Simulation summary

crystal, space group, system, method, remark, result
Hf3SiO8, P2/m, at 4 GPa, PBEsol, -, lattice constant a 4.619 Å; lattice constant b 3.104 Å; lattice constant c 9.316 Å; density 8.602 g/cm³; mean distance to the nearest neighbour 1.941 Å; shortest distance from O to its first shell of neighbours 1.714 Å
Ga3PAsSb, #8, -, r2SCAN+D3(BJ), doubtful: it includes the strain energy of another functional's geometry, energy of formation -0.4 eV per atom
IrRu3, #25, -, LDA, -, calculated band gap 0.0 eV
In3GaAl3As7, R3m, -, MACE-MPA-0 (machine-learned potential), without LO-TO splitting, top optical phonon 339 cm⁻¹